Simulation summary

When the aqueous cleavage of the Si-O bond of Si(CH3)3-OSi(OH)3 (a cluster model of a silylated oxide or low-k film) by water (helped by acetic acid) (adduct-free direct pathway, 1 M etchant, 3 added explicit waters) is calculated with LC-ωPBE-D3(BJ)/SMD//B3LYP-D4 (remark: this method missed its lab check), the Gibbs free energy of the reactant complex relative to the separated reactants at 25 °C is 8.6 kJ mol⁻¹, the Gibbs energy of the transition state relative to the separated reactants (Si-O forms, Si-O breaks and H transfer, 25 °C) is 89.8 kJ/mol and the G(product complex) − G(separated reactants) at 25 °C is 28.0 kJ mol⁻¹.
We ran r²SCAN-D4/SMD//B3LYP-D4 on Ge-H cleavage by HF(aq) in Ge(OH)3-H (3 extra explicit H2O, [etchant] = 1 M, associative pathway) (remark: this method missed its lab check) and found that its Gibbs free energy of the reactant complex relative to the separated reactants at 25 °C is 17.2 kJ mol⁻¹, its Gibbs energy change at 25 °C on going from the separated reactants to transition state 1 (Ge-F formation accompanied by 2 H transfers) is 34.6 kJ mol⁻¹, its ΔG of the adduct intermediate with respect to the separate reactants at 25 °C is 30.0 kJ mol⁻¹, its free energy of the Ge–H cleavage/H-transfer transition state TS2 at 25 °C relative to the reactants at infinite separation is 98.8 kJ mol⁻¹ and its G(product complex) − G(separated reactants) at 25 °C is -14.6 kJ mol⁻¹.